DFT results

| crystal | case | method | remark | result |
|---|---|---|---|---|
| zinc-blende ZnS(110) at 1 ML H$_{2}$S (one per top Zn), a third of it split into SH and H | surface S atom (bonded to H and Zn, and to Zn of the adsorbate; 0.1 Å below the adsorbate-free surface's top heavy atom; one of 2 alike) beside the adsorbed product of the step S-H* + ZnEt2 → S-ZnEt* + C2H6, surface coverage 0.82 nm⁻² | HSE06 ΔSCF on r²SCAN+rVV10 geometries | its lab check passed, but had no case like this; the surface is metastable, as it has a lower form; the product may have lower forms | BE(S 2p3/2) relative to E$_{vac}$ of the surface prior to adsorption (single-line experimental calibration) 167.00 eV; S 2p3/2 binding energy shift relative to the substrate peak 0.64 eV |
| pristine (0001) facet of hexagonal-phase La$_{2}$O$_{3}$ | S atom (bonded to H and C, and to La of the surface) of intact adsorbed EtSH, surface coverage 0.83 nm⁻² | r²SCAN ΔSCF on r²SCAN+rVV10 geometries | its lab check passed, but had no case like this; at best metastable, as a reacted form is lower; a little less sure, as it converged slowly | BE(S 2p3/2) relative to E$_{vac}$ of the surface prior to adsorption (single-line experimental calibration) 168.52 eV |
| clean (111) surface of rhodium | S atom (bonded to H and C, and to 2 Rh of the surface) of intact adsorbed MeSH, surface coverage 1.01 nm⁻² | r²SCAN ΔSCF on r²SCAN+rVV10 geometries | its lab check passed, but had no case like this; at best metastable, as a reacted form is lower | BE(S 2p3/2) relative to the Fermi edge with single-line experimental calibration 164.17 eV |
| a-Al$_{2}$O$_{3}$/a-InGaZnO$_{4}$ stack | added S atom (bonded to 3 O at 1.48 to 1.54 Å and 1 In at 2.57 Å; 0.9 Å into the amorphous InGaZnO4 from the interface) at an O vacancy with added S (charge +6; 0.9 Å into the amorphous InGaZnO4 from the interface) in a stack | r²SCAN ΔSCF on HSE06 geometries | atoms' shifts narrowly missed their lab check; one small model of the interface; includes a wider rearrangement of the stack; an unsure alignment; atoms move off their sites | XPS binding energy of S 2p3/2 from the valence-band edge of amorphous InGaZnO$_{4}$, with single-line calibration to experiment 167.64 eV |
| pristine Cu$_{2}$O (111) facet | S atom (in CH3O3S; bonded to 3 O and C; accepting an H bond from O) of reacted MeSO3H (split into CH3O3S (on Cu) and H (on O)), surface coverage 0.81 nm⁻² | HSE06 ΔSCF on r²SCAN+rVV10 geometries | its lab check passed, but had no case like this; another termination may be more stable; the surface is metastable, as it has a lower form; includes a rearrangement of the slab; other products may be lower; less sure, as electrons probably drifted into a level that the hole pulls down | BE(S 2p3/2) relative to E$_{vac}$ of the surface prior to adsorption (single-line experimental calibration) 173.41 eV |
| bare Co(0001) | S atom (in F2S; bonded to 2 F, and to 3 Co of the surface) of reacted SF4 (split into F2S (on Co) and 2 × F (on Co)), coverage 1.19 per nm² | r²SCAN ΔSCF on r²SCAN+rVV10 geometries | its lab check passed, but had no case like this; other products may be lower | BE(S 2p3/2) relative to the Fermi edge with single-line experimental calibration 164.56 eV |